Calculated properties

Task: estimate the r²SCAN+U result for monoclinic NiV2O6 (nickel(II) metavanadate) (C2/m) (remark: the magnetic order is undecided).
Answer: site magnetic moment (max.) 1.69 Bohr magnetons, Js 0.00 T and energetic preference for ferromagnetism over the lowest-lying alternative ordering 0.0 meV per magnetic atom

Task: estimate the r2SCAN result for tetragonal Mg3Au4Zn (P4/mmm).
Answer: r2SCAN electron-phonon resistivity at 300 K in the lowest-resistivity direction 7.43 uOhm cm, maximum-to-minimum directional resistivity ratio from the r²SCAN functional 1.39, ρph(77 K) from Ziman's formula with r2SCAN 1.85 uOhm cm, phonon-limited temperature coefficient of resistivity α (r2SCAN, 300 K) 0.342 % per K, r2SCAN Drude scattering time τ at 300 K 8.8 fs and unscreened plasma frequency ωp from the r²SCAN functional 8.22 eV